Computed values

We ran r2SCAN+rVV10 on a freestanding (011)-oriented monoclinic HfO2 (P21/c) thin film with a thickness of 8 cation layers (after adsorption of 3 NH3 per 37 Å² on each of the two surfaces) (remark: not checked against measurements; sensitive to the arrangement of H) and found that its vacuum-level difference ΔE_vac between the two sides (absolute value) is 0.12 eV and its ionisation potential shift relative to the clean slab (measured from the bulk valence band maximum, averaged over the two faces) is -1.99 eV.